DFT results

Compound, Space group, Case, Functional, Remark, net magnetic moment μ [μB/atom], experiment
VHfCN, No. 123, (001) in-plane biaxial strain of +2%, DFT (PBE), doubtful, 0.13, -
EuTe, Fm-3m, -, DFT (PBEsol), -, 3.48, -
Cd3CuO4, No. 12, -, PBE+D3, -, 0.13, -
PtFeSn2O6, No. 65, -, r2SCAN meta-GGA, -, 0.40, -
Li2CrI6O18, P3, -, r2SCAN meta-GGA, -, 0.07, -
Mo3ReS4Se4, No. 187, (0001) in-plane biaxial strain of +2%, DFT (PBEsol), -, 0.00, -
Heusler Ru2FeSn, -, -, DFT (PBE), -, 1.03, "saturation moment per atom = 0.825 μB (Heusler, 77 K, in a field of 7 kOe)"
CoAg, No. 65, -, DFT (PBEsol), -, 0.83, -
Fe3AlGe, No. 221, -, DFT (PBE), -, 1.17, -
LaMn2Li3, No. 191, under uniaxial strain of +1.2% in the [1-100] direction, PW91, -, 0.00, -
CrTi4NbN6, No. 164, -, DFT-LDA, -, 0.16, -
FePtPdNi, No. 47, -, LAK, -, 1.27, -